Calculated properties

Compound	Space group	Case	Functional	Remark	Result	measured
Fe2CoNi3	P-3m1, no. 164	-	LDA	-	total magnetic moment per atom 1.3 Bohr magnetons per atom	-
Pt2NiCu5	R3m, no. 160	(11-20) slab, 3.9 Å thick film	optB88-vdW	-	total magnetic moment per atom 0.1 Bohr magnetons per atom	-
Ti5Mo3	Pmm2, no. 25	-	LDA	-	density of states within about 0.4 eV of the Fermi energy 1.458 states/eV per atom	-
WSTe	Pm	sheet, 1 layer	r2SCAN	-	computed Eg (direct) 1.375 eV	-
Pd3Ag2Sn	Cmmm, no. 65	(010) slab, 6.1 Å thick film	PBEsol	-	γ_surf 1.4 J/m2	-
Ba2SrS3	P-3m1, no. 164	(10-10) slab, 11.4 Å thick film	SCAN	doubtful: it includes the strain energy of another functional's geometry	γ_surf 1.0 J/m2	-
AgCuO2	P21/c	(001) surface, 4.8 Å film	PBEsol	-	vacuum work function 5.7 eV	-
Pd3NiSe8	C2/m	sheet, 1 layer	r2SCAN+D3(BJ)	-	CBM depth below vacuum 4.9 eV	-
RhNi5Cu6	P2/m	-	HSE06	doubtful: the cells may be in different spin or electronic states, so their differences needn't come from the stated change	total magnetic moment per atom 0.4 Bohr magnetons per atom	-
NiAs-type CoS	-	(10-10) slab, 8.6 Å thick film	HISS	-	computed energy gap 0.0 eV	-
Ta2NbVO10	Pm, no. 6	-	PET-OMAD-S (machine-learned potential)	-	volume per atom 17 Å^3/atom	-
W2Ir3RhAl2	I4mm, no. 107	-	LDA	-	computed energy gap 0.0 eV	-
CaMg2AsSb	P3m1	neutral Mg interstitial, 45-atom cell	LDA	doubtful	net spin magnetisation per cell 0.160 Bohr magnetons; largest local spin magnetic moment μ_spin 0.010 Bohr magnetons	-
TiCoNi4Al4	Cm, no. 8	-	mBEEF	doubtful: it includes the strain energy of another functional's geometry	E_form -0.7 eV atom⁻¹	-
Hf2TaGe2	P4/mbm, no. 127	neutral Va(Ge), 30-atom cell, chemical potentials of the pure elements	BLYP	doubtful: it includes the strain energy of another functional's geometry	E_f 2.1 eV	-
Ba2Cu2HfS5	C2/m, no. 12	neutral Va(Cu), 30-atom cell, chemical potentials of the pure elements	vdW-DF3-opt2	doubtful: it includes the strain energy of another functional's geometry	E_f 0.9 eV	-
Hf2Au2In	P4_2/mnm, no. 136	Sn(In), on 1 of 8 sublattice sites	r2SCAN	-	substitution energy 0.4 eV	-
ScInSe2	R-3m, no. 166	(11-20) slab, 9.6 Å thick film	HSE06	-	CBM depth below vacuum 3.2 eV	-
Ru4IrNiAl4	P4mm, no. 99	-	MS-PBEl	-	density of states within about 0.2 eV of the Fermi energy 0.765 states/eV per atom	-
CuAu-ordered CuInS2	P-4m2	Pt substituting for Cu, 1 in 8	PBEsol	-	computed maximum gap around the Fermi energy 0.512 eV; computed ε(lowest unoccupied) − ε(highest occupied) 0.000 eV	undoped CuInS2 (I-42d): band gap = 1.54 eV (direct)
Bi2S2Se	Immm	-	r2SCAN	-	computed Eg (direct) 1.167 eV	-
MgScAu2	Fm-3m	neutral Mg-on-Au antisite, 64-atom cell	PBEsol	-	density of states within about 0.4 eV of the Fermi energy 0.521 states/eV per atom	-
LiTiIrSi	F-43m, no. 216	neutral Va(Li), 64-atom cell, chemical potentials of the pure elements	r2SCAN	-	E_f 1.0 eV	-
CaZnO2	P3121	(10-10) surface, 15.7 Å film	r2SCAN	-	CBM depth below vacuum 2.1 eV	-
RuW3Ni2Cu2Al8	Fmmm, no. 69	-	HSE06	-	density of states within about 0.4 eV of the Fermi energy 0.371 states/eV per atom	-
TiCoAl2	R-3m, no. 166	(11-20) slab, 5.5 Å thick film	PBEsol+DMFT	-	computed energy gap 0.0 eV	-
Cd3ZnS3Se	Amm2	neutral S-on-Se antisite, 32-atom cell, from the pure elements	PBEsol	-	E_f -0.3 eV	-
CdSnAsSb	Cc, no. 9	(010) slab, 17.9 Å thick film	HSEsol	doubtful: it includes the strain energy of another functional's geometry	γ_surf 0.5 J/m2	-
CaS2O6	R3, no. 146	nanosheet, thickness 1 layer	r2SCAN	-	valence band maximum below the vacuum level 8.6 eV	-
NbOI3	C2, no. 5	Mo(Nb), on 1 of 6 sublattice sites	r2SCAN	doubtful: the result may have an error that comes from the set-up or the analysis	largest local spin magnetic moment μ_spin 0.475 Bohr magnetons	-
PtS	P42/mmc	Zr substituting for Pt, 1 in 16	optB88-vdW	-	computed maximum gap around the Fermi energy 0.237 eV; computed ε(lowest unoccupied) − ε(highest occupied) 0.000 eV	undoped PtS (P42/mmc): optical gap = 0.8 eV (298 K)
Mg2PdBi	P4/mmm, no. 123	neutral Pd(Mg), 32-atom cell, chemical potentials of the pure elements	PET-MAD-S 1.6 (machine-learned potential)	-	E_f 0.4 eV	-